Computed values

Compound, Symmetry, Theory, Result
MnGeO3, C2/c, r²SCAN+U, spacing between the uppermost valence band and the next one of like spin 0.07 eV
CuNiTeO₆, P4₂nm, r²SCAN+U, spacing between the uppermost valence band and the next one of like spin 0.00 eV
starovaite (KCu₅V₃O₁₃), -, DFT (r2SCAN), spacing between the uppermost valence band and the next one of like spin 0.01 eV
NaTlReBr₆, P3̄1c, r²SCAN+rVV10, spacing between the uppermost valence band and the next one of like spin 0.00 eV
ZnMnTeSe, R3m, r²SCAN+rVV10, spacing between the uppermost valence band and the next one of like spin 0.01 eV
Li4TaVO6, C2, r²SCAN+U, spacing between the uppermost valence band and the next one of like spin 0.00 eV
Sr₂GdRuO₆, I4/m, DFT (r2SCAN), spacing between the uppermost valence band and the next one of like spin 0.25 eV
K₂FeF₅·H₂O, C2/c, r²SCAN+U, spacing between the uppermost valence band and the next one of like spin 0.26 eV
FeSO3, R-3, r²SCAN+U, spacing between the uppermost valence band and the next one of like spin 0.00 eV
Rb2Eu2SbAs, P4mm, r²SCAN+rVV10, spacing between the uppermost valence band and the next one of like spin 0.00 eV; energy distance to the opposite-spin VBM 1.14 eV
Cu₂MnCl₄, Cmmm, r²SCAN+U, spacing between the uppermost valence band and the next one of like spin 0.00 eV
EuPS₃, P2₁/c, DFT (r2SCAN), spacing between the uppermost valence band and the next one of like spin 0.00 eV; energy distance to the opposite-spin VBM 2.50 eV
Al2VBr8, C2/m, r²SCAN+U+rVV10, spacing between the uppermost valence band and the next one of like spin 0.06 eV
Rb₂CoBr₄, Pnma, r²SCAN+U+rVV10, spacing between the uppermost valence band and the next one of like spin 0.00 eV
FeIn₂SbO₇, Imma, r²SCAN+U, spacing between the uppermost valence band and the next one of like spin 0.34 eV
Gd₂CdS₄, Fd3̄m, r²SCAN+rVV10, spacing between the uppermost valence band and the next one of like spin 0.00 eV
RbCe₂Br₆, C2/c, r²SCAN+U, spacing between the uppermost valence band and the next one of like spin 0.00 eV
Li2Fe(PO4)2, P-1, r²SCAN+U, spacing between the uppermost valence band and the next one of like spin 0.04 eV
NaPbVCl₆, P312, r²SCAN+U+rVV10, spacing between the uppermost valence band and the next one of like spin 0.06 eV
Li₃CmS₃, R3̄, DFT (r2SCAN), spacing between the uppermost valence band and the next one of like spin 0.01 eV
Ba₂MnO₄, Pnma, r²SCAN+U, spacing between the uppermost valence band and the next one of like spin 0.00 eV
CsTl2MoCl8, P2/m, r²SCAN+U+rVV10, spacing between the uppermost valence band and the next one of like spin 0.30 eV
Li₂NpSbTe₄, P2/m, r²SCAN+rVV10, spacing between the uppermost valence band and the next one of like spin 0.34 eV
Sr₂PbNiO₅, Cmc2₁, r²SCAN+U, spacing between the uppermost valence band and the next one of like spin 0.05 eV